DFT results

r²SCAN on r²SCAN+rVV10 geometries run on a free-standing (111) film of 5 cation layers cut from polar orthorhombic (Pca21) ZrO2, polar axis c, with 1 × (3 O replaced by 2 N) on each face per 46 Å² cell (remark: not checked against measurements) finished: bulk energy of the parent phase with respect to monoclinic P21/c bulk = 50.0 meV per cation
r²SCAN on r²SCAN+rVV10 geometries run on a free-standing (101) film of 3 cation layers cut from tetragonal (P42/nmc) Hf0.5Zr0.5O2, indexed on a 3.6 × 3.6 × 5.2 Å cell, Hf and Zr in alternate planes, with 4 H2O taken up on each face per 45 Å² cell (remark: not checked against measurements) finished: bulk energy of the parent phase with respect to monoclinic P21/c bulk = 114.1 meV per cation